Calculated properties

Q: What does r2SCAN+D3(BJ) give for TaSe2 [Cmcm]?
A: The DOS within ~0.4 eV of E<sub>F</sub> is 0.625 states/eV per atom.